We ran r2SCAN on Sr3BO3P(11-20) surface (P6_3/mmc) and found that its surface formation energy is 0.85 J m⁻².
When the (33-1) surface of Zn3Te2S (Cc) is calculated with r2SCAN+rVV10, the surface formation energy is 0.49 J m⁻².
When Pb6Zn3Ca2(110) surface (Cmcm) is calculated with r2SCAN, the surface formation energy is 0.51 J m⁻².
We ran r2SCAN on Pd3Mn2(100) surface (Cmmm) and found that its surface formation energy is 1.74 J m⁻².
When ordered ZnTe0.5S0.5(30-1) surface (Cm) is calculated with r2SCAN, the surface formation energy is 0.40 J m⁻².
When γ-molybdenum monocarbide(10-10) surface (P-6m2) is calculated with r2SCAN, the surface formation energy is 3.52 J m⁻².
We ran r2SCAN on the (111) surface of KTl2ScF6 (Fm-3m) (remark: perhaps lowered by a distortion) and found that its surface formation energy is 0.23 J m⁻².
When antiperovskite K3OBr(110) surface is calculated with r2SCAN, the surface formation energy is 0.31 J m⁻².
When Ti2SiC(10-11) surface (P6_3/mmc) is calculated with r2SCAN, the surface formation energy is 2.26 J m⁻².
When B2 iron rhodium(110) surface is calculated with r2SCAN, the surface formation energy is 2.10 J m⁻².
We ran r2SCAN on NiVTa(010) surface (Amm2) (non-spin-polarized) and found that its surface formation energy is 2.92 J m⁻².
We ran r2SCAN on the (103) surface of Y3ZnIn2 (P4/mmm) and found that its surface formation energy is 1.04 J m⁻².
When the (100) surface of CaCu2Zn9 (I41/amd) is calculated with r2SCAN, the surface formation energy is 1.24 J m⁻².
When Zn3PdSc4(111) surface (P4/mmm) is calculated with r2SCAN, the surface formation energy is 1.48 J m⁻².
We ran r2SCAN+U on MnCa2F6(01-12) surface (P-3m1) and found that its surface formation energy is 0.55 J m⁻².
When half-Heusler SnPdZr(210) surface is calculated with r2SCAN, the surface formation energy is 1.85 J m⁻².
We ran r2SCAN on GaCdCuS3(010) surface (Cm) and found that its surface formation energy is 0.44 J m⁻².
We ran r2SCAN+rVV10 on CdBa2As2(001) surface (Cmc2_1) (remark: may be polar) and found that its surface formation energy is 0.74 J m⁻².
When LaNa3O3(100) surface (Pm-3m) is calculated with r2SCAN, the surface formation energy is 0.51 J m⁻².
We ran r2SCAN on CuTi2Si4(151) surface (Cmcm) and found that its surface formation energy is 1.82 J m⁻².
When the (110) surface of Mn2Pt5Ga (Cmmm) is calculated with r2SCAN, the surface formation energy is 1.87 J m⁻².
We ran PBEsol on AlLu3O6(0001) surface (R-3) and found that its surface formation energy is 1.58 J m⁻².
When the (110) surface of Ag2CuTaTe4 (P-42m) is calculated with r2SCAN+rVV10, the surface formation energy is 0.56 J m⁻².
When scheelite-type BiLiF4(100) surface is calculated with r2SCAN+rVV10, the surface formation energy is 0.60 J m⁻².